First-principles data

compound, symmetry, system, theory, remark, result, experiment
LaHfNO2, Pmma, at 3 GPa, revTPSS, -, hole eff. mass (directional harmonic avg.) 0.575 m0, -
TiO2, Fd-3m, +1.2% biaxial strain in the (001) plane, PBE, doubtful, hole eff. mass (directional harmonic avg.) 1.304 m0, "unstrained TiO2 (anatase, I41/amd): hole mass = 0.8 m_e"
ordered Hf0.25Zr0.5Ti0.25S2, "P-4m2, no. 115", -, r2SCAN, -, hole eff. mass (directional harmonic avg.) 0.367 m0, -
KLaZr2O6, "I-42m, no. 121", +1.2% isotropic strain within the (001) plane, r2SCAN, -, hole eff. mass (directional harmonic avg.) 1.374 m0; strain energy Es 3.337 meV atom⁻¹; ⟨σ∥⟩ (tension positive) 3.406 GPa, -
Zr3HfO8, P-4m2, "+2% biaxial strain in the (001) plane, other dimensions held", PBEsol, doubtful, hole eff. mass (directional harmonic avg.) 1.374 m0, -
ordered Cd0.2Zn0.8S, "R3m, no. 160", -, PBEsol, -, hole eff. mass (directional harmonic avg.) 0.507 m0; Voigt–Reuss–Hill shear modulus 27.71 GPa; polycrystalline Young's modulus (Hill) 75.20 GPa; elastic tensor component C11 122.6 GPa; elastic tensor component C12 70.42 GPa, -
ordered W0.25Mo0.75S2, "Pmm2, no. 25", "+1.5% (010) biaxial strain, out-of-plane dimension fixed", GFN1-xTB (tight binding), doubtful: it relaxed to a cell whose proportions differ from the given one's by over 8%, hole eff. mass (directional harmonic avg.) 0.911 m0; strain energy Es 4.888 meV atom⁻¹; ⟨σ∥⟩ (tension positive) 2.902 GPa, -
NaScHf2O6, "I-42m, no. 121", -, PBEsol, -, hole eff. mass (directional harmonic avg.) 1.196 m0, -
ZnSnO2, "P4/nmm, no. 129", -, PBE+D3(BJ), -, hole eff. mass (directional harmonic avg.) 0.654 m0, -
Pb3Se2Te, "Immm, no. 71", "[010] axis strained by -2.4%, remaining dimensions unchanged", PBE, -, hole eff. mass (directional harmonic avg.) 0.116 m0; strain energy Es 6.990 meV atom⁻¹; stress along the uniaxial loading direction (positive for tension) -3.059 GPa, -
Sn3ZrS4Se4, "P-3m1, no. 164", -, rev-vdW-DF2, -, hole eff. mass (directional harmonic avg.) 0.603 m0, -
ScGa2Al2N5, P-1, -, PBEsol, -, hole eff. mass (directional harmonic avg.) 0.683 m0, -
ordered Cs0.5Rb0.5ScSe2, "C2/m, no. 12", -, LDA, -, hole eff. mass (directional harmonic avg.) 0.377 m0, -
cubic CdSe, "F-43m, no. 216", +2% isotropic strain within the (001) plane, PBE, -, hole eff. mass (directional harmonic avg.) 0.119 m0; strain energy Es 2.713 meV atom⁻¹; ⟨σ∥⟩ (tension positive) 0.791 GPa, unstrained CdSe (P63mc): hole mass = 0.6 m_e
Ba2H3NO6, "P-62m, no. 189", -, PBE+D3(BJ), doubtful, hole eff. mass (directional harmonic avg.) 1.455 m0, -
Hf2Si3C5, "R3m, no. 160", -, revTPSS, doubtful, hole eff. mass (directional harmonic avg.) 1.160 m0, -